First-principles data

PBEsol (partly with r2SCAN force constants) + T-matrix predicts that Fe on Zn's site in ZnInGaO4 (R3m) (ordered model, charge +2, 4 unpaired electrons) (remark: not checked against measurements; the defect's scattering is probably a little low; a charged defect's resonance can depend on the cell's size; leaves out scattering by the defect's spin or reorientation; the real, disordered material conducts heat much less well) has a lowest resonant phonon-scattering frequency, sharp or broad, from the scattering phase shifts of 2.0 THz.
r2SCAN + T-matrix predicts that a nickel dopant on an aluminum site in AlN (-1 charge state with 2 unpaired e⁻) (remark: not checked against measurements; the defect's scattering is probably a little low; a charged defect's resonance can depend on the cell's size; leaves out scattering by the defect's spin or reorientation) has a lowest resonant phonon-scattering frequency, sharp or broad, from the scattering phase shifts of 3.7 THz.